## N_O in the vicinity of the SiO$_2$/Si$_3$N$_4$ heterointerface, site in the amorphous Si$_3$N$_4$ film, 0.3 Å off interface 2, CN = 2 (Si)
TASK results
remark: one site in one model; one charge is only metastable; the glass itself may hold the carrier; the same calculation in HSE06 missed its lab check
E(+1/0) − E$_V$, with E$_V$ of amorphous Si$_3$N$_4$: -0.41 eV

## an N vacancy near the interface of amorphous Al2O3 on amorphous Si3N4, 3.1 Å into the amorphous Si3N4 from interface 2, at a site bonded to 3 Si
HISS results
remark: one site in one model; not converged with the cell's size; the same calculation in HSE06 missed its lab check
E(+1/-1) − E$_V$, with E$_V$ of amorphous Si$_3$N$_4$: 3.24 eV